Simulation summary

| Compound | System | Method | Remark | Slope of the formation energy with tensile biaxial strain in the (110) plane [meV/%] | Slope of the formation energy with tensile strain under uniaxial stress along [100] [meV/%] |
|---|---|---|---|---|---|
| Nb (niobium) | Ge on a lattice site | GGA-PBEsol | this method makes the host too soft in shear; this method missed its lab check | 20 | 12 |